DFT results

compound & symmetry & functional & result \\
\hline
Ir2Si3 & P63/mmc & r2SCAN meta-GGA & Bader volume averaged over Ir sites 22.6 Å3; Bader volume averaged over Si sites 10.3 Å3 \\
C6H5NS4 & P21/c & r2SCAN+rVV10 & mh* at 15° from [10−1] 2.9 m0; hole mass along the b-axis 3.1 m0; hole effective mass at 33° from the normal to the bc plane 14 m0 \\
zinc (Zn) & C2/m, no. 12 & r2SCAN meta-GGA & Zn 3d PDOS per atom integrated over occupied states 10; centre of gravity of the occupied Zn 3d states with respect to the Fermi energy -8.02 eV \\
La5Ir3In2 & I213, no. 199 & r2SCAN meta-GGA & G 17.1 GPa; Young modulus 47.4 GPa; ν 0.39; crystallographic density Dx 9.37 g cm⁻³; K 71.4 GPa; universal elastic anisotropy (AU) 0.42 \\
Ba2NpS6 & P42/nmc, no. 137 & r2SCAN+rVV10 & effective DOS Nv (T = 300 K) 4.2e+19 per cm³; E(VB) − E(VB−1) in the spin channel of the valence-band maximum 0.00 eV; energy separation between the spin-up and spin-down valence-band maxima 0.26 eV \\
La3Zn2Al & P-3m1 & r2SCAN meta-GGA & La 5d partial density of states at the Fermi level per eV per La atom 1.41; La 4f partial density of states at the Fermi level per eV per La atom 0.15; Zn 3d partial density of states at the Fermi level per eV per Zn atom 0.018; Al 3p partial density of states at the Fermi level per eV per Al atom 0.65 \\
HfTa2Cr8Al & P3m1, no. 156 & r2SCAN meta-GGA & closest Cr–Cr contact distance 2.38 Å; nearest-neighbour Ta–Cr distance 2.80 Å; nearest-neighbour Cr–Al distance 2.82 Å; nearest-neighbour Hf–Cr distance 2.85 Å \\
LaCuAl & P21/c, no. 14 & r2SCAN meta-GGA & hyperbolic bandwidth 0.00 eV; ⟨ε2^inter⟩ (800–2500 nm) 39 \\